First-principles data

DFT-HSE06 run on As_2O≡Ga• centre near the interface of Al2O3 on cation-terminated In0.5Ga0.5As(001), 0.5 Å into the In0.5Ga0.5As from interface 2, the lower cation-terminated (001) face of In0.5Ga0.5As against Al2O3, total charge 0, reaction: Ga• + H2O → Ga-OH + H (remark: one path at one site in one model; the released atom ends up bonded, not free; not checked against measurements) finished: ETS relative to neutral DB + H2O(g) = 0.77 eV
r2SCAN+rVV10 run on a C dangling bond (backed by three Si) near the interface of SiO2 on the polar faces of 4H-SiC, 0.8 Å into the 4H-SiC from interface 2, the C face, (000-1), of 4H-SiC against SiO2, total charge 0, reaction: C• + H2O → C-OH + H (remark: one path at one site in one model; the released atom ends up bonded, not free; an end point may not be fully relaxed; not checked against measurements) finished: ETS relative to neutral DB + H2O(g) = 2.38 eV, EFS relative to neutral DB + H2O(g) = 1.59 eV
RPBE run on Si2N2O on Si(001), Si dangling bond (backed by three Si, a centre of the Pb family) near the interface, 0.8 Å into the Si from interface 1, total charge 0, reaction: Si• + H2O → Si-OH + H (remark: one path at one site in one model; the bonds that change differ from those named; the released atom ends up bonded, not free; not checked against measurements) finished: ETS relative to neutral DB + H2O(g) = 1.72 eV